DFT results

Q: What does r²SCAN give for the (010) surface of rooseveltite (bismuth(III) arsenate) (outermost layer a half-occupied layer of O, subsurface O, BiO, As, O, O, As, BiO, O, 2 O and O)?
A: The surface energy is 0.52 J/m².

Task: estimate the r²SCAN+U+rVV10 result for the triclinic C<sub>4</sub>H<sub>20</sub>MnN<sub>4</sub>O<sub>18</sub>V<sub>6</sub> (010) surface (space group P-1) (outermost layer O, subsurface H and OH<sub>2</sub>).
Answer: surface energy 0.39 J/m²

Task: estimate the r²SCAN result for the (01-12) surface of GaAl(BO3)2 (space group R-3) (ending in half a plane of B2O2 over 2 O).
Answer: surface energy 1.31 J/m²

Q: What does r²SCAN give for the (111) surface of SrCu2O3 (space group Cmmm) (ending in O over Cu)?
A: The surface energy is 0.86 J/m².

Q: What does r²SCAN+rVV10 give for the monoclinic C<sub>16</sub>H<sub>14</sub>CaN<sub>2</sub>O<sub>4</sub> (110) surface (space group C2/c) (outermost layer a half-occupied layer of H, subsurface H)?
A: The surface energy is 0.12 J/m².

Task: estimate the r²SCAN result for the wurtzite-derived Zn<sub>2</sub>PN<sub>3</sub> (010) surface (outermost layer N, subsurface Zn<sub>2</sub>P).
Answer: surface energy 1.59 J/m²

Q: What does r²SCAN give for the orthorhombic Ca<sub>2</sub>LaRh (021) surface (space group Cmcm) (outermost layer Ca, subsurface Ca and Rh)?
A: The surface energy is 0.59 J/m².

Q: What does r²SCAN give for the orthorhombic Ba<sub>3</sub>Pt<sub>4</sub>In<sub>4</sub> (100) surface (space group Immm) (outermost layer Ba<sub>3</sub>Pt<sub>4</sub>In<sub>4</sub>, subsurface Ba<sub>3</sub>Pt<sub>4</sub>In<sub>4</sub>)?
A: The surface energy is 0.90 J/m².

Q: What does r²SCAN give for the B27-titanium monoboride (001) surface (outermost layer Ti, subsurface B)?
A: The surface energy is 3.26 J/m².

Q: What does r²SCAN+rVV10 give for the orthorhombic Sr<sub>3</sub>Pd<sub>4</sub>Bi<sub>4</sub> (107) surface (space group Immm) (outermost layer Pd, subsurface Pd and 2 Bi)?
A: The surface energy is 0.71 J/m².

Q: What does r²SCAN give for the (101) surface of PbO2 (space group Pnma) (ending in O over Pb)?
A: The surface energy is 0.52 J/m².

Q: What does r²SCAN give for the tetragonal V<sub>4</sub>SiSb<sub>2</sub> (100) surface (space group I4/mcm) (outermost layer V, subsurface Sb)?
A: The surface energy is 1.80 J/m².